We ran rev-vdW-DF2//r2SCAN+rVV10 on the reaction Sn-O-H* + SiCl4 → Sn-O-SiCl3* + HCl (next cycle's ligand exchange; following O-H* + SnCl4 → O-SnCl3* + HCl and then O-SnCl3* + H2O → O-SnCl2(OH)* + HCl and then O-SnCl2(OH)* + H2O → O-SnCl(OH)2* + HCl and then O-SnCl(OH)2* + H2O → O-Sn(OH)3* + HCl; the grafted Sn is bonded to one O and one OH of the surface) on (101)-oriented alpha-cristobalite SiO$_2$ with a silanol number of 4.9 OH/nm2 (all single silanols) (cell area 1.63 nm²) (remark: not checked against measurements; the starting surface has a lower form) and found that its adsorption energy before reaction (negative if bound) is -0.49 eV, its reaction energy (from the separated reactants to the separated products) is -0.52 eV, its reaction energy (from the separated reactants to the separated products, at the best site found) is -0.57 eV, its reaction energy (from the separated reactants to the adsorbed products, before desorption) is -0.80 eV and its desorption energy of the gaseous product is 0.28 eV.